Simulation summary

As measured, CaAl2O4 (P21/c) has a refractive index of 1.643 (at 589 nm, single value).
Task: estimate the DD-r²SCANH result for monocalcium aluminate (CaAl2O4) (space group P2_1/m).
Answer: onset of strong absorption (10 per μm) 8.987 eV, reflectance at 589 nm 5.944 %, refractive index at 589 nm 1.645, extinction coefficient at 589 nm 0.000, refractive index at 193 nm 1.761 and extinction coefficient at 193 nm 0.000

Task: estimate the WC result for RhPS (space group P2_13).
Answer: onset of strong absorption (10 per μm) 1.849 eV, reflectance at 589 nm 53.67 %, refractive index at 589 nm 5.929, extinction coefficient at 589 nm 1.782, refractive index at 193 nm 1.742 and extinction coefficient at 193 nm 2.076

Q: What does r²SCAN give for TlCrBF6 (space group P1)?
A: The onset of strong absorption (10 per μm) is 5.824 eV, the reflectance at 589 nm is 4.657 %, the refractive index at 589 nm is 1.550, the extinction coefficient at 589 nm is 0.000, the refractive index at 193 nm is 1.872 and the extinction coefficient at 193 nm is 0.605.

Q: What does PBEsol give for Cd2ZnS3 (space group Cm)?
A: The onset of strong absorption (10 per μm) is 2.926 eV, the reflectance at 589 nm is 21.29 %, the refractive index at 589 nm is 2.690, the extinction coefficient at 589 nm is 0.234, the refractive index at 193 nm is 2.022 and the extinction coefficient at 193 nm is 1.846.